When the reaction Al(CH3CH(CH3)O)I* → AlI* + CH3CH(CH3)O* on Al-terminated Al3Ti(110) is calculated with r2SCAN+rVV10//rev-vdW-DF2 (remark: the same calculation in rev-vdW-DF2 missed its lab check; the saddle has no imaginary mode on a rigid slab), the activation barrier relative to the adsorbed reactant is 0.87 eV.